Computed values

Formula	Symmetry	System	Theory	Remark	Surface energy γ [J m-2]
La3IrIn	Pm-3m	(210) surface	PBE	perhaps lowered by a distortion	0.57